Computed values

Task: estimate the DFT-HSE06 result for ThSnF6 in P3.
Answer: calculated E_g 5.78 eV

Task: estimate the DFT-r2SCAN result for half-Heusler GdPtSb.
Answer: calculated E_g 0.38 eV

Task: estimate the HSE06 with spin-orbit coupling result for Li3ZnInSi2 in Pmm2.
Answer: calculated E_g 0.20 eV

Task: estimate the DFT-PBEsol result for ZrH in P4/nmm.
Answer: calculated E_g 0.00 eV

Task: estimate the DFT-r2SCAN result for TiWB₂ in I4₁md.
Answer: calculated E_g 0.00 eV

Q: What does r2SCAN+rVV10 give for MnCrO₃(OH) in P2₁?
A: The calculated E_g is 0.91 eV.

Task: estimate the DFT-r2SCAN result for Pr₅CuBi₃ in P6₃/mcm (remark: 4f levels left out).
Answer: calculated E_g 0.00 eV

Task: estimate the DFT-HSE06 result for CsLuOF2 in P63/mmc (no spin).
Answer: calculated E_g 5.69 eV

Q: What does DFT-HSE06 give for ordered HfI₀.₅Br₁.₅ in Pmn2₁?
A: The calculated E_g is 1.10 eV.

Q: What does DFT-HSE06 give for NaHoO2 in R3m (remark: 4f levels left out)?
A: The calculated E_g is 5.55 eV.

Q: What does DD-r2SCANH give for low-cristobalite AlPO4 in C2221?
A: The calculated E_g is 10.57 eV.
As measured, AlPO4 (phase not stated) has an optical gap of 8.1 eV.

Task: estimate the GW (G₀W₀@r2SCAN) result for zinc pyrosulfate (ZnS₂O₇) in P2₁/c (start: r²SCAN).
Answer: calculated E_g 8.78 eV

Q: What does DFT-PBEsol give for MnFe₃Al₂ in Cmmm?
A: The calculated E_g is 0.00 eV.

Q: What does DFT-HSE06 give for sodium tetrathiosilicate (Na₄SiS₄) in P4̄3m?
A: The calculated E_g is 2.52 eV.

Q: What does r2SCAN+rVV10 give for BaMgI₄ in Pnma?
A: The calculated E_g is 4.06 eV.

Q: What does DFT-HSE06 give for CmBO₃ in P2₁/m?
A: The calculated E_g is 5.60 eV.

Q: What does r2SCANh give for BaLu₂ZnO₅ in Imm2?
A: The calculated E_g is 4.08 eV.

Q: What does DFT-HSE06 give for KY₂CuS₄ in Cmcm?
A: The calculated E_g is 1.94 eV.

Q: What does DFT-r2SCAN give for GdLuAu₂ in Fm3̄m?
A: The calculated E_g is 0.00 eV.

Q: What does DFT-r2SCAN give for plumbous sulfate (PbSO₄) in I4̄2m?
A: The calculated E_g is 4.88 eV.

Task: estimate the HSEsol result for BaCuScSe₃ in C2/m.
Answer: calculated E_g 1.15 eV

Q: What does r2SCAN+rVV10 give for Tl₅O₂I in P2₁/m?
A: The calculated E_g is 0.87 eV.

Task: estimate the HSEsol result for Sc₄OsBrCl₃ in P1̄.
Answer: calculated E_g 1.36 eV

Task: estimate the DFT-r2SCAN result for Li₆BeSiN₄ in I4̄.
Answer: calculated E_g 3.91 eV